1. RuAsP [P2/m], bands: hse06, direction: fastest, kelvin: 300, field: 100, length: 50, screening: 0.0055: ensemble Monte Carlo (on r2SCAN's valleys corrected by HSE06, with an input set by hand) (remark: with an input chosen by hand) μe along the field (Monte Carlo) 670 cm²/Vs
2. Ag2InGaO4 [P-3m1]: ensemble Monte Carlo (on r2SCAN's valleys corrected by HSE06) μe along the field (Monte Carlo) 400 cm²/Vs, average electron transit velocity for the first 50 nm traveled in a 300 kV/cm field 2.93 10⁷ cm/s
3. β-zinc molybdate, bands: hse06, direction: fastest, kelvin: 300, field: 300, length: 50, mass: 1.0: ensemble Monte Carlo (on r2SCAN's valleys corrected by HSE06, with an input set by hand) (remark: with an input chosen by hand) μe along the field (Monte Carlo) 16 cm²/Vs
4. chalcopyrite magnesium germanium phosphide, bands: hse06, direction: fastest, kelvin: 300, field: 100, length: 50, screening: 0.0169: ensemble Monte Carlo (on r2SCAN's valleys corrected by HSE06, with an input set by hand) (remark: with an input chosen by hand) μe along the field (Monte Carlo) 290 cm²/Vs
5. Na3AlP2 [Ibam], bands: r2scan, direction: fastest, kelvin: 300, field: 100, length: 50: Monte Carlo on r2SCAN's valleys (remark: with couplings borrowed from higher states) μe along the field (Monte Carlo) 53 cm²/Vs
6. Cu3TaTe2Se2 [Cmm2], bands: hse06, direction: fastest, kelvin: 300, field: 100, length: 50, mass: 1.1: ensemble Monte Carlo (on r2SCAN's valleys corrected by HSE06, with an input set by hand) (remark: with an input chosen by hand) μe along the field (Monte Carlo) 29 cm²/Vs
7. ZnBeSi2N4 [Pc], bands: hse06, direction: fastest, kelvin: 300, field: 100, length: 50: ensemble Monte Carlo (on r2SCAN's valleys corrected by HSE06) μe along the field (Monte Carlo) 500 cm²/Vs
8. MgZnSe2 [Pmn21], bands: hse06, direction: fastest, kelvin: 300, field: 100, length: 50, height: 0.17: ensemble Monte Carlo (on r2SCAN's valleys corrected by HSE06, with an input set by hand) (remark: with an input chosen by hand) μe along the field (Monte Carlo) 530 cm²/Vs